Simulation summary

compound	symmetry	case	functional	remark	result
amorphous indium gallium zinc oxide with an atomic ratio of In:Ga:Zn = 1:3:6	-	Zn atom (neighbours O at 1.96, 2.01, 2.16 and 2.20 Å; H at 1.73 Å; nearest metal Ga at 3.09 Å; 1.73 Å from the defect) at an O vacancy with one H 2.3 Å away (charge 0; as H on metal; the missing O was bonded to 1 Ga and 2 Zn; the metals nearest to the vacant site are Ga at 1.7 Å, Zn at 1.8 Å, Zn at 2.2 Å, Zn at 2.6 Å and Ga at 3.2 Å)	HSE06 on r2SCAN geometries	a learned potential made the glass; this form is never the stable one in HSE06	s-orbital spin population in the atom's PAW sphere 0.009 electrons; p-orbital spin population in the atom's PAW sphere 0.018 electrons; d contribution to the atomic spin moment inside the PAW sphere 0.009 electrons
wurtzite ZnO	P63mc	Li on Zn's site next to Li on Zn's site, charge -1, spin 1/2, about C1 symmetry, nucleus: Li with 3 O at 1.88 to 1.90 Å, part of the defect, 2.49 Å from the atom with the most spin	r2SCAN on HSE06 geometries	-	a_iso(⁷Li) -3.31 MHz; ⁷Li dipolar hyperfine coupling T (A∥ = a_iso + 2T) 1.48 MHz; e²qQ/h for ⁷Li -0.34 MHz; spin density integrated over the atom's Voronoi cell 0.002 electrons
cubic Y2O3	-	Ge–vacancy defect pair (Ge(Y)–Va(O)), charge -2, spin 1/2, on the Y site with 6 O at a mean 2.28 Å, about C1 symmetry, nucleus: O with 4 Y at 2.19 to 2.32 Å, 3.43 Å from the atom with the most spin	DD-PBE0 on HSE06 geometries	-	isotropic ¹⁷O hyperfine constant A_iso -10.2 MHz; ¹⁷O dipolar hyperfine coupling T (A∥ = a_iso + 2T) -2.49 MHz; ¹⁷O NQCC -0.87 MHz; spin density integrated over the atom's Voronoi cell 0.033 electrons
hydrogen diffusion along the CSL heterointerface of Ir(111) and β-phase Si3N4(0001)	-	periodic interface cell with 25:3 surface cells, 30° between the lattices, Si3N4 strain 3.2% × 3.2%	r²SCAN	this method missed its lab check; an idealized interface; some host atoms leave their sites in the lowest form	energy of interstitial H above the most favourable H configuration there 0.00 eV
gaseous SnHBr	-	name: bromohydridotin	binary-encounter-Bethe (BEB) theory on G0W0 levels//ωB97X-D3(BJ)	not checked against measurements	electron-impact ionization rate constant (Maxwellian EEDF, Te = 2 eV) 5.6e-16 m³/s; electron-impact ionization rate constant (Maxwellian EEDF, Te = 3 eV) 3.9e-15 m³/s; electron-impact ionization rate constant (Maxwellian EEDF, Te = 5 eV) 2.1e-14 m³/s; electron-impact ionization rate constant (Maxwellian EEDF, Te = 10 eV) 9e-14 m³/s
reaction Ru(cymene)(chd)* → Ru(cymene)* + chd* on Ru(0001) precovered with 5.7 CO per nm²	-	1.59 nm² cell, chd: 1,3-cyclohexadiene, cymene: p-cymene	harmonic transition-state theory on rev-vdW-DF2	this method missed its lab check on clean surfaces' barriers; the barrier may be too high, as the path starts above the reactants' lowest state; the path may rise further; only an estimate, as no saddle converged; may be too fast, as any rise to the separated fragments isn't counted	log10(k1/s⁻¹), forward step, T = 200 °C -2.9; log10(k1/s⁻¹), forward step, T = 300 °C 0.0; log10(k1/s⁻¹), forward step, T = 400 °C 2.0
β-Si3N4(0001) with 6.0 NH2 and 6.0 NH per nm²	-	etch step (*N)2(*NH)SiF + HF(g) → (*N)2SiF2···*NH2 (HF adding across the Si-N back bond (to *NH); biaxially strained by -4%), 1.38 nm² cell	rev-vdW-DF2//r2SCAN+rVV10	not checked against measurements	adsorption energy of the pre-reaction complex (negative if exothermic) -0.83 eV
reactant complex of the gas-phase protolysis Al(CH3CH(CH3)O)(CH3)2 + CH3CH2OH → Al(CH3CH2O)(CH3)2 + CH3CH(CH3)OH	-	in the singlet electronic state	ωB97M-V//ωB97X-D3(BJ)	not checked against measurements	relative enthalpy ΔH at 298 K (isolated reactants taken as zero) -87.3 kJ/mol